A neutral Bi vacancy defect (site 1 of 2) in Y₅SbBi₄ (space group Immm) (30-atom simulation cell, with respect to the elemental phases) was studied in DFT (PBEsol), where its formation energy equals 2.87 eV.
Within HSE06 hybrid DFT, a neutral Al vacancy (next to 6 Al and 6 Nb) in Nb2MoAlC2 (space group P3m1) (48-atom cell, from the pure elements) (remark: doubtful: it includes the strain energy of another functional's geometry) is found to have a formation energy of 2.85 eV.
Within HSE06 hybrid DFT, a neutral La vacancy defect in LaFeCoB₂ (lanthanum iron cobalt boride) (space group I-4m2) (25-atom simulation cell, with respect to the elemental phases) (remark: doubtful: it includes the strain energy of another functional's geometry) is found to have a formation energy of 4.01 eV.
Within DFT (PBEsol), a neutral Au vacancy defect (6-fold site) in Y-Au compound YAu₅ (space group F-43m) (supercell size: 24 atoms, chemical potential limit: Y-rich) is found to have a formation energy of -0.20 eV.
Within r2SCAN meta-GGA, a neutral Sb vacancy (site 1 of 4) in In2Al5Sb7 (space group Imm2) (28-atom cell, from the pure elements) (remark: doubtful: it includes the strain energy of another functional's geometry) is found to have a formation energy of 2.96 eV.
A neutral Ge vacancy defect (site 2 of 6) in Sn₂SiGe₃ (space group P1) (24-atom simulation cell, with respect to the elemental phases) was studied in DFT (PBEsol) (remark: doubtful), where its formation energy equals 1.85 eV.
Within SG4, a neutral Zr vacancy defect (16-fold site) in Zr₄ZnO₂ (zirconium zinc oxide) (space group P2₁/m) (28-atom simulation cell, with respect to the elemental phases) (remark: doubtful: it includes the strain energy of another functional's geometry) is found to have a formation energy of 2.53 eV.
Within DFT (PBEsol), a neutral Ca vacancy defect in CaZnO₂ (calcium zinc oxide) (space group Pnma) (32-atom simulation cell, with respect to the elemental phases) (remark: doubtful) is found to have a formation energy of 8.11 eV.